Calculated properties

At the optB88-vdW level, orthorhombic calcium magnesium silicide (No. 62) shows a longitudinal speed of sound of 6.90 km/s, a transverse speed of sound of 4.29 km/s and a Debye temperature of 497 K.

At the revPBE level, Ce3Pd3Bi4 (I-43d) shows a longitudinal speed of sound of 3.24 km/s, a transverse speed of sound of 1.71 km/s and a Debye temperature of 192 K.